First-principles data

[OFR2] InCuNi (Amm2): formation energy from the elements = -0.05 eV per atom
[DFT-PBEsol] TiTaC2 (Pmmn): formation energy from the elements = -0.85 eV per atom
[DFT-PBEsol] ZnHgCdMg2S5 (Cm): formation energy from the elements = -0.89 eV per atom
[DFT-r2SCAN] AgMn2TlTe4 (I-42m): formation energy from the elements = -0.38 eV per atom
[DFT-r2SCAN] NaSiH (P21/m): formation energy from the elements = -0.10 eV per atom
[rev-vdW-DF2] Al3PAs2 (Imm2) (remark: doubtful: it includes the strain energy of another functional's geometry): formation energy from the elements = -0.55 eV per atom
[DFT-r2SCAN] Pb2CuAuO4 (P4/mmm): formation energy from the elements = -0.74 eV per atom
[DFT-HSE06] Ga2Co3B2 (Cmmm): formation energy from the elements = 0.02 eV per atom
[DFT-PBEsol] PbLi2I4 (C2/m): formation energy from the elements = -1.11 eV per atom
[DFT (LDA)] NiRuHf2 (P4/mmm): formation energy from the elements = -0.60 eV per atom
[DFT-HSE06] Cs5F4Cl (C2/m): formation energy from the elements = -2.55 eV per atom
[TPSS] W2SiGe (Pmmm) (remark: doubtful: it includes the strain energy of another functional's geometry): formation energy from the elements = 0.31 eV per atom